Calculated properties

crystal & case & theory & remark & result \\
\hline
amorphous ternary oxide containing gallium and zinc in a mole ratio of 2 to 1 & O atom (bonded to 2 Ga and 1 Zn; 3.89 Å from the defect) at interstitial H (charge +1; as a hydroxyl; nearest metals Ga at 2.4 Å, Ga at 2.6 Å, Zn at 2.6 Å, Ga at 2.6 Å and Zn at 3.2 Å) & LAK on r2SCAN geometries & such values missed their lab check; a learned potential made the glass & ¹⁷O quadrupole coupling constant (C_Q) 4.08 MHz \\
In-Ga-Zn oxide (amorphous, 2:1:1 metal atomic ratio) & O atom (bonded to 2 In and 1 Ga; 3.33 Å from the defect) at an O vacancy holding one H (charge -1; as H on metal; the missing O was bonded to 1 In, 1 Ga and 1 Zn; nearest metals Ga at 1.5 Å, In at 1.8 Å, Zn at 2.1 Å, In at 3.6 Å and In at 3.6 Å) & r2SCAN meta-GGA & such values missed their lab check; a learned potential made the glass; it may ionize in a larger cell; metals trap two of the electrons, and in HSE06 such forms are almost never as stable as charge +1 & ¹⁷O quadrupole coupling constant (C_Q) 4.38 MHz; quadrupole asymmetry parameter η 0.68 \\
In-Ga-Zn oxide (amorphous, 3:1:1 metal atomic ratio) & O atom (bonded to 3 In and 1 Zn at 1.97 to 2.34 Å), pristine, quenched model 6 & HSE06 on r2SCAN geometries & such values missed their lab check; a learned potential made the glass & ¹⁷O quadrupole coupling constant (C_Q) -1.49 MHz \\
amorphous ternary oxide containing indium and gallium in a mole ratio of 3 to 1 & O atom (bonded to 1 In and 2 Ga at 1.83 to 2.15 Å), pristine, quenched model 8 & HSE06 on r2SCAN geometries & such values missed their lab check; a learned potential made the glass & ¹⁷O quadrupole coupling constant (C_Q) 5.10 MHz \\
amorphous In-Zn oxide (In:Zn = 1:3) & O atom (bonded to 1 In and 3 Zn; 3.14 Å from the defect) at an O vacancy with one H 3.2 Å away (charge -1; as H on metal; the missing O was bonded to 4 Zn; the metals nearest to the vacant site are Zn at 1.5 Å, Zn at 1.6 Å, Zn at 2.0 Å, Zn at 2.7 Å and Zn at 3.2 Å) & HSE06 on r2SCAN geometries & such values missed their lab check; a learned potential made the glass; it may ionize in a larger cell; metals trap two of the electrons, and in HSE06 such forms are almost never as stable as charge +1 & ¹⁷O quadrupole coupling constant (C_Q) 1.85 MHz \\
amorphous Ga-Zn oxide (Ga:Zn = 1:5) & O atom (bonded to 1 Ga and 3 Zn; 3.15 Å from the defect) at interstitial H (charge +1; as a hydroxyl; nearest metals Zn at 2.3 Å, Zn at 2.4 Å, Zn at 2.4 Å, Ga at 2.6 Å and Zn at 3.1 Å) & r2SCAN meta-GGA & such values missed their lab check; a learned potential made the glass; includes a lasting rearrangement of the glass & ¹⁷O quadrupole coupling constant (C_Q) 3.64 MHz; quadrupole asymmetry parameter η 0.71 \\
amorphous Ga-Zn oxide (Ga:Zn = 5:1) & O atom (bonded to 2 Ga and 1 Zn; 3.93 Å from the defect) at interstitial H (charge -1; as a hydroxyl; nearest metals Ga at 2.5 Å, Zn at 2.6 Å, Ga at 2.7 Å, Zn at 2.8 Å and Ga at 3.0 Å) & LAK on r2SCAN geometries & such values missed their lab check; a learned potential made the glass; metals trap two of the electrons & ¹⁷O quadrupole coupling constant (C_Q) 3.61 MHz \\
amorphous In-Ga-Zn oxide (In:Ga:Zn = 4:1:1) & O atom (bonded to 3 In and 1 Zn at 1.99 to 2.23 Å), defect-free, quenched sample 6 & HSE06 on r2SCAN geometries & such values missed their lab check; a learned potential made the glass & ¹⁷O quadrupole coupling constant (C_Q) -2.44 MHz \\
In-Ga-Zn oxide (amorphous, 5:1:6 metal atomic ratio) & O atom (bonded to 2 In, 1 Ga and 1 Zn; 2.31 Å from the defect) at interstitial H (charge -1; as a hydroxyl; nearest metals Zn at 2.4 Å, Zn at 2.4 Å, In at 2.6 Å, In at 2.7 Å and Ga at 3.1 Å) & LAK on r2SCAN geometries & such values missed their lab check; a learned potential made the glass; it may ionize in a larger cell; metals trap two of the electrons, and in HSE06 such forms are almost never as stable as charge +1 & ¹⁷O quadrupole coupling constant (C_Q) -2.40 MHz \\
In-Ga-Zn oxide (amorphous, 3:2:1 metal atomic ratio) & O atom (bonded to 3 Ga at 1.83 to 1.89 Å), pristine, quenched model 5 & r2SCAN meta-GGA & such values missed their lab check; a learned potential made the glass & ¹⁷O quadrupole coupling constant (C_Q) 5.18 MHz; quadrupole asymmetry parameter η 0.18 \\
amorphous Ga-Zn oxide (Ga:Zn = 1:2) & O atom (bonded to 4 Zn at 1.96 to 2.03 Å), defect-free, quenched sample 7 & HSE06 on r2SCAN geometries & such values missed their lab check; a learned potential made the glass & ¹⁷O quadrupole coupling constant (C_Q) 5.36 MHz \\
amorphous ternary oxide containing indium and gallium in a mole ratio of 1 to 1 & O atom (bonded to 3 In and 1 Ga; 2.71 Å from the defect) at interstitial H (charge +1; as a hydroxyl; nearest metals Ga at 2.3 Å, Ga at 2.5 Å, In at 2.7 Å, In at 2.8 Å and Ga at 3.3 Å) & r2SCAN meta-GGA & such values missed their lab check; a learned potential made the glass; includes a lasting rearrangement of the glass & ¹⁷O quadrupole coupling constant (C_Q) 1.79 MHz; quadrupole asymmetry parameter η 0.66 \\